Computed values

* Si–O bond cleavage in SiF₃-OAl(OH)₂(H₂O) (aluminum silicate cluster model) by HF with H₃O⁺ in aqueous solution, microsolvated by 3 additional H2O, c(preassociated etchant) = 1 mol/L, associative path: ωB97M-V/SMD//B3LYP-D4 (remark: this method missed its lab check; includes the metal's uptake of water; the metal may hold too few waters; forms with a further bridge, which can be much lower, were left out) electronic energy change from the isolated reactants to intermediate 3 (adduct) -169.5 kJ mol⁻¹, electronic energy of TS4 relative to separated reactants, 2 H transfers -152.4 kJ mol⁻¹, relative electronic energy of intermediate 4 (adduct, separated reactants = 0) -178.9 kJ mol⁻¹, ΔEel(TS5, Si–O cleavage) vs. separated reactants -124.2 kJ mol⁻¹, electronic energy of the product complex relative to the isolated reactants -147.2 kJ mol⁻¹